Within r2SCAN+rVV10, InP (indium phosphide) is found to have a per-axis rms displacement of In atoms from equilibrium at 298 K of 0.101 angstrom and a per-axis rms displacement of P atoms from equilibrium at 298 K of 0.094 angstrom. LaCuHf2N4 in Cmcm, #63 was studied in r2SCAN, where its per-axis rms displacement of La atoms from equilibrium at 298 K equals 0.067 angstrom, its per-axis rms displacement of Cu atoms from equilibrium at 298 K equals 0.069 angstrom, its per-axis rms displacement of Hf atoms from equilibrium at 298 K equals 0.061 angstrom and its per-axis rms displacement of N atoms from equilibrium at 298 K equals 0.069 angstrom. Within r2SCAN, Nd2HfS5 in Pnma, #62 is found to have a per-axis rms displacement of Nd atoms from equilibrium at 298 K of 0.080 angstrom, a per-axis rms displacement of Hf atoms from equilibrium at 298 K of 0.074 angstrom and a per-axis rms displacement of S atoms from equilibrium at 298 K of 0.083 angstrom. ordered Cd0.5Zn0.5Te in P3m1, #156 was studied in r2SCAN+rVV10, where its per-axis rms displacement of Cd atoms from equilibrium at 298 K equals 0.150 angstrom, its per-axis rms displacement of Zn atoms from equilibrium at 298 K equals 0.135 angstrom and its per-axis rms displacement of Te atoms from equilibrium at 298 K equals 0.122 angstrom. Within r2SCAN, RuOF in P42/m, #84 is found to have a per-axis rms displacement of Ru atoms from equilibrium at 298 K of 0.058 angstrom, a per-axis rms displacement of O atoms from equilibrium at 298 K of 0.074 angstrom and a per-axis rms displacement of F atoms from equilibrium at 298 K of 0.093 angstrom. olivine LiInGeO4 was studied in r2SCAN, where its per-axis rms displacement of Li atoms from equilibrium at 298 K equals 0.145 angstrom, its per-axis rms displacement of In atoms from equilibrium at 298 K equals 0.067 angstrom, its per-axis rms displacement of Ge atoms from equilibrium at 298 K equals 0.067 angstrom and its per-axis rms displacement of O atoms from equilibrium at 298 K equals 0.086 angstrom. Within r2SCAN, eta-MgZn2 in P63/mmc, #194 is found to have a per-axis rms displacement of Mg atoms from equilibrium at 298 K of 0.104 angstrom and a per-axis rms displacement of Zn atoms from equilibrium at 298 K of 0.098 angstrom. Rb2ZnH4 in Pnma, #62 was studied in r2SCAN, where its per-axis rms displacement of Rb atoms from equilibrium at 298 K equals 0.158 angstrom, its per-axis rms displacement of Zn atoms from equilibrium at 298 K equals 0.135 angstrom and its per-axis rms displacement of H atoms from equilibrium at 298 K equals 0.215 angstrom. Within r2SCAN+U, CoPt3O6 in Cmmm, #65 is found to have a per-axis rms displacement of Co atoms from equilibrium at 298 K of 0.081 angstrom, a per-axis rms displacement of Pt atoms from equilibrium at 298 K of 0.050 angstrom and a per-axis rms displacement of O atoms from equilibrium at 298 K of 0.066 angstrom. PtSiSb in Pbca, #61 was studied in r2SCAN, where its per-axis rms displacement of Pt atoms from equilibrium at 298 K equals 0.059 angstrom, its per-axis rms displacement of Si atoms from equilibrium at 298 K equals 0.071 angstrom and its per-axis rms displacement of Sb atoms from equilibrium at 298 K equals 0.065 angstrom. Within r2SCAN, Gd3GaO6 in Cmc21, #36 is found to have a per-axis rms displacement of Gd atoms from equilibrium at 298 K of 0.066 angstrom, a per-axis rms displacement of Ga atoms from equilibrium at 298 K of 0.068 angstrom and a per-axis rms displacement of O atoms from equilibrium at 298 K of 0.079 angstrom. Within r2SCAN, NaGaH4 (sodium gallium hydride) in Cmcm, #63 is found to have a per-axis rms displacement of Na atoms from equilibrium at 298 K of 0.186 angstrom, a per-axis rms displacement of Ga atoms from equilibrium at 298 K of 0.157 angstrom and a per-axis rms displacement of H atoms from equilibrium at 298 K of 0.250 angstrom. LiPr2(CN2)2F3 in C2/c, #15 was studied in r2SCAN, where its per-axis rms displacement of Li atoms from equilibrium at 298 K equals 0.164 angstrom, its per-axis rms displacement of Pr atoms from equilibrium at 298 K equals 0.072 angstrom, its per-axis rms displacement of C atoms from equilibrium at 298 K equals 0.085 angstrom, its per-axis rms displacement of N atoms from equilibrium at 298 K equals 0.100 angstrom and its per-axis rms displacement of F atoms from equilibrium at 298 K equals 0.098 angstrom. L12 TiPt3 was studied in r2SCAN, where its per-axis rms displacement of Ti atoms from equilibrium at 298 K equals 0.068 angstrom and its per-axis rms displacement of Pt atoms from equilibrium at 298 K equals 0.062 angstrom. Y2ZnTiO6 in R3, #146 was studied in r2SCAN, where its per-axis rms displacement of Y atoms from equilibrium at 298 K equals 0.074 angstrom, its per-axis rms displacement of Zn atoms from equilibrium at 298 K equals 0.082 angstrom, its per-axis rms displacement of Ti atoms from equilibrium at 298 K equals 0.067 angstrom and its per-axis rms displacement of O atoms from equilibrium at 298 K equals 0.082 angstrom. dolomite-type CaCo(CO3)2 was studied in r2SCAN+U, where its per-axis rms displacement of Ca atoms from equilibrium at 298 K equals 0.090 angstrom, its per-axis rms displacement of Co atoms from equilibrium at 298 K equals 0.081 angstrom, its per-axis rms displacement of C atoms from equilibrium at 298 K equals 0.083 angstrom and its per-axis rms displacement of O atoms from equilibrium at 298 K equals 0.100 angstrom.